DFT results

ScHf4Ti (Amm2) by AM05 => electronic density of states near the Fermi level (within about 0.4 eV) 0.966 states/eV per atom